SiCl2I adsorbed on Si-terminated ZrSi2(021) (axes c < a < b)
functional: optB88-vdW//rev-vdW-DF2
remark: the same calculation in rev-vdW-DF2 missed its lab check
formation energy referenced to gas-phase HCl, SiH4, HI and H2: -3.59 eV

Mg-doped wurtzite ZnO with Mg on 4.17% of cation sites, 0 GPa, one Zn46Mg2O48 quasirandom supercell, spatially uniform +P to −P switching through P6_3/mmc
functional: r²SCAN
Ps along c (ΔP/2): 84.6 μC/cm²

bare W(110), reaction [C5H4N]* + HfCp2Me2 → Me* + [C5H4N]Hf(C5H5)2Me* (HfCp2Me2 = bis(cyclopentadienyl)dimethylhafnium) at a full inhibitor layer of pyridine (bound by pyridine → C5H4N* + ½ H2; 4.7 per nm²), less one molecule per cell,, 1.48 nm² cell, gas at 10 Pa
functional: transition-state theory on rev-vdW-DF2//r²SCAN+rVV10
remark: not checked against measurements; from a constrained structure, not a true saddle; the product can fall back, so it assumes a further step that takes 1 s; with estimated vibrations
base-10 logarithm of the per-site net rate in s⁻¹ at 150 °C, assuming no competing reactions: -14.7
base-10 logarithm of the per-site net rate in s⁻¹ at 250 °C, assuming no competing reactions: -14.4
base-10 logarithm of the per-site net rate in s⁻¹ at 350 °C, assuming no competing reactions: -14.7

HZO in No. 65, aluminum atom occupying a hafnium lattice site
functional: r²SCAN
number of unpaired electrons in the +2 charge state: 1
number of unpaired electrons in the +1 charge state: 0.0
number of unpaired electrons in the 0 charge state: 1
number of unpaired electrons in the -1 charge state: 0.0

CCHCCHC* dissociation into CHCCHC* and C* on Ru(10-11)
functional: r²SCAN+rVV10//rev-vdW-DF2
remark: the same calculation in rev-vdW-DF2 missed its lab check
transition-state energy relative to the adsorbed reactant: 0.42 eV

an O vacancy with added H near the interface of amorphous Al2O3 on amorphous InGa3Zn2O8, 1.2 Å into the amorphous Al2O3 from interface 1
functional: HSE06
remark: one site in one model; shallow levels aren't counted; the passivant doesn't stay bonded at the defect; includes a wider rearrangement of the stack; its depth differs with its charge
equilibrium charge state for EF = E_VBM of a-InGa3Zn2O8: 3 e
equilibrium defect charge in the n-type limit, EF = EC of amorphous InGa3Zn2O8: 1 e

product complex of the gas-phase protolysis Ru(EtCp)(dmpd) + CH3OH → Ru(CH3O)(dmpd) + EtCpH, singlet; EtCpH: 1-ethylcyclopentadiene, dmpd: 2,4-dimethylpentadienyl
functional: ωB97X-D3(BJ)
interatomic distance R(Ru-C) for the bond cleaved during the reaction: 2.17 angstrom
ruthenium-carbon bond order from Mayer analysis for the bond that the reaction breaks: 2.12
interatomic distance R(H-O) for the bond cleaved during the reaction: 2.03 angstrom
hydrogen-oxygen bond order from Mayer analysis for the bond that the reaction breaks: 0.00
Ru–O separation for the bond created by the reaction: 2.07 angstrom
Mayer bond order of the Ru–O bond formed in the reaction: 0.62

adsorbed cyclic C(CH)CCHCHCH on the Al3Sc(111) surface exposing both Al and Sc
functional: optB88-vdW//rev-vdW-DF2
remark: the same calculation in rev-vdW-DF2 missed its lab check
formation energy w.r.t. CH4(g) + H2(g): 6.30 eV

H/Si(100)-(2×1) at one H per dimer atom, reaction Si-H* + AcOH → Si-OAc* + H2 (AcOH = acetic acid), lateral cell area 1.18 nm², under 10 Pa of gas
functional: transition-state theory on HSE06-D3(BJ)//r²SCAN+rVV10
remark: r2SCAN+rVV10 missed its lab check on sticking probabilities
activation energy for reaction out of the adsorbed state from the Arrhenius equation at 250 °C: 1.06 eV
log10 of the first-order rate constant for reaction of the adsorbed species, in s⁻¹, at 250 °C: 1.6
log10(k_rev/s⁻¹) at 250 °C: -4.6
lg of the reactive collision probability at the surface at 250 °C: -11.8

one In atom on free-standing graphene with a four-atom vacancy (one C plus its three nearest neighbours removed) whose 6 rim atoms each carry one H, at the energy maximum along the penetration reaction coordinate
functional: r²SCAN+rVV10
atom-to-midplane distance of the sheet: 0.40 angstrom
QB(In): 0.74 e
Hirshfeld-partitioned spin magnetization on In: 0.02 Bohr magnetons
total magnetisation: 1 Bohr magnetons
nearest-neighbor In–C distance: 2.39 angstrom
deformation energy of the sheet: 1.57 eV

molybdenum disilicide in No. 139, substrate-free layer, 0.68 nm thick, parallel to the (110) plane, slab of 3 atomic layers, ordered N adlayer (5.6 atoms/nm²) on the top surface, 300 K, transport along [1-1-1]
functional: RPBE on rescaled r²SCAN geometries
remark: not checked against measurements
ballistic electrical conductance per unit width with a rigid -0.2 eV shift of the Fermi level: 3.99 G₀/nm
ballistic electrical conductance per unit width with a rigid -0.1 eV shift of the Fermi level: 4.43 G₀/nm
ballistic electrical conductance per unit width with a rigid +0.1 eV shift of the Fermi level: 3.20 G₀/nm
ballistic electrical conductance per unit width with a rigid +0.2 eV shift of the Fermi level: 2.84 G₀/nm

gaseous CoF(CO), name: carbonylfluorocobalt
functional: ωB97M-V without VV10//ωB97X-D3(BJ)
electric dipole moment: 3.35 D